Calculated properties

* Si0.5Ge0.5(100)-2×1 capped with one Cl per dimer atom, etch step (*Ge)2(*GeCl)SiCl + Cl(g) → (*Ge)(*GeCl)SiCl2 + *Ge• (Cl• breaking the Si-Ge back bond, from the Si side), at a site where one Si atom starts bonded to Cl at 2.04, Ge at 2.38, Ge at 2.39, Ge at 2.46 Å, 1.22 nm² cell: r2SCAN+rVV10 (remark: a structure isn't fully relaxed; its electronic state is in doubt; one random arrangement of the alloy; without the halogen atom's spin-orbit coupling) zero-point correction to ΔEr, infinitely separated reactants to product 0.02 eV
* bare β-Si3N4(0001), reaction AlMe3 → AlMe2* + Me* (dissociative adsorption), 1.50 nm² cell: r2SCAN+rVV10 (remark: other bonds change too) ZPE correction to ΔEr, separated reactants → product 0.19 eV
* GaF3(01-12) with one added GaF3 unit, ligand transfer F* + SiCl2(CH3)2 → Cl* + SiFCl(CH3)2, which hands Cl to the added Ga atom (originally bonded to 6 F), 2.01 nm² cell: r2SCAN+rVV10 (remark: the product has a lower form) change in zero-point energy from the separated reactants to the separated products 0.00 eV
* non-crystalline InGaZnO4, reaction In-O + H2S → In-SH + H-O of one molecule with one In-O bond, at one 2.23 Å bond picked for a low transition state, with the attacked In bonded to 6 O, and the leaving O to 1 Ga, 2 Zn and 1 In at angles of 95°, 123° and 126° to the bond: r2SCAN+rVV10 (remark: a learned potential made the glass; other bonds change too; the molecule falls apart with no barrier) ΔZPE of reaction (vs. free molecule + bare glass) 0.19 eV
* hydroxylated α-cristobalite SiO2(101) with 4.9 single silanols per nm², reaction O-La(iPrCp)2* + O3 → O-La(iPrCp)(iPrCpO3)* (oxidant's insertion; following O-H* + La(iPrCp)3 → O-La(iPrCp)2* + iPrCpH; the grafted La is bonded to two O and two OH of the surface), 1.63 nm² cell: r2SCAN+rVV10 (remark: other bonds change too; the reference surface relaxed to a lower form) change in the product's energy relative to the separated reactants on including ZPE 0.19 eV
* tetragonal SrTiO3(001) exposing a bare SrO surface plane, etch step CHF3(g) → CHF2 (on 1 O and 2 Sr) + F (on 4 Sr and 1 Ti), with the surface's Ti-O, Sr-O and Sr-O parted (CHF3 breaking its C-F bond), 1.21 nm² cell: r2SCAN+rVV10 zero-point correction to ΔEr, infinitely separated reactants to product -0.02 eV
* non-crystalline La2Si2O7, reaction La-O + HBr → La-Br + H-O of one molecule with one La-O bond, at one 2.46 Å bond picked as typical, with the attacked La bonded to 6 O, and the leaving O to 1 Si and 2 La at angles of 120° and 132° to the bond: r2SCAN+rVV10 (remark: a learned potential made the glass; other bonds change too; the molecule falls apart with no barrier; includes a lasting rearrangement of the glass) ΔZPE of reaction (vs. free molecule + bare glass) 0.17 eV
* (110)-oriented GaP with a clean surface, etch step (*P)2(*PBr)GaBr → the surface without it + GaBr(g) (GaBr leaving; once the site has reacted with 1 Br2), 1.25 nm² cell: r2SCAN+rVV10 ZPE correction to ΔEr to the separated products -0.06 eV